Calculations on RuBi2 (space group Pnnm, orthorhombic) with PET-MAD-S 1.6 (machine-learned potential) yield a shear modulus (Hill average) of 61.35 GPa, a Young's modulus (Hill average) of 153.2 GPa, a Poisson's ratio (Hill average) of 0.248, a longitudinal speed of sound in a polycrystal of 3.915 km/s, a transverse speed of sound in a polycrystal of 2.265 km/s and an elastic Debye temperature of 259.4 K.

With SevenNet-0+D3(BJ) (machine-learned potential), we obtain for Sc2AsPO8 (space group I-4m2, tetragonal) (ε_[100] = +3%, uniaxial) an energy relative to the unstrained cell of 6.050 meV/atom and a uniaxial stress, positive in tension of 5.518 GPa.

Calculations on Cs2LiInI6 (space group P4/mmm, tetragonal) with revPBE+D3(BJ) yield a formation energy of -1.42 eV/atom.

Calculations on NaCoP2O7 (space group C2, monoclinic) with PBE+U yield a magnetic moment of 0.00 μB/atom.

With revTPSS, we obtain for Sr3HfZr2O9 (space group P4/mmm, tetragonal) (uniaxially strained by +2% along [001], zero transverse strain) a calculated band gap of 3.43 eV.

With PBEsol, we obtain for beta-gallia (space group C2/m, monoclinic) (ε_[100] = +1.5%, uniaxial) an energy relative to the unstrained cell of 0.948 meV/atom and a uniaxial stress, positive in tension of 2.118 GPa.

Calculations on ordered Mg0.5Zn0.5O (space group R-3m, rhombohedral) with r2SCAN (remark: doubtful: it includes the strain energy of another functional's geometry) yield an energy relative to the Cm structure of -11.37 meV/atom.

Calculations on cesium titanium(IV) chloride (space group Fm-3m, cubic) (4 GPa) with HSE06 yield a calculated smallest direct gap of 3.546 eV.

Calculations on cubic strontium titanium oxide (space group Pm-3m, cubic) with rev-vdW-DF2 (remark: doubtful) yield a hole mass (harmonic mean over directions) of 1.133 m_e.

With rev-vdW-DF2, we obtain for WMoO4 (space group P-6m2) a volume of 11.5 Å³/atom.

With PBEsol, we obtain for In2AsSb (space group P3m1) a lowest optical phonon at the zone centre (negative if imaginary) of 32.38 cm⁻¹.

With PET-OMAD-S (machine-learned potential), we obtain for WSO6 (space group I4/mmm) (at 7.5 GPa) a volume of 10.6 Å³/atom.

With MACE-MPA-0 (machine-learned potential), we obtain for HfSiC2 (space group P3m1, trigonal) (P3m1 chemical order, 12% hetero-pairs) a volume of 13.2 Å³/atom.

With PBE+D3(BJ), we obtain for ZrSnS4 (space group P2/m) a shear modulus (Hill average) of 21.65 GPa and a Young's modulus (Hill average) of 54.05 GPa.

Calculations on BaCaZr2O6 (space group P4/mmm) with rigid-ion Morse (force field) yield an elastic constant C44 of 65.71 GPa.

Calculations on SmCo4B4 (space group P4_2/n, tetragonal) with PBE yield a volume of 10.4 Å³/atom.